Simulation summary

MoWTe$_{2}$Se$_{2}$ in P3m1, No. 156, periodic 2/2 multilayer / rev-vdW-DF2 / calculated electronic band gap: 0.67 eV
NaAgCl$_{2}$ in P4/mmm, No. 123, periodic 1/1 multilayer / r2SCAN / m$_{e}$*: 0.32 m₀
LaYH$_{2}$O$_{4}$ in P$\bar{1}$, No. 2, periodic 2/2 multilayer / MACE-MPA-0 (machine-learned potential) / ΔE$_{f}$: -2.77 eV/atom
Ge$_{2}$P$_{2}$Te, atomically thin sheet, bilayer, one layer rotated by 180°, P directly above P / PBE+D3 / WF: 4.83 eV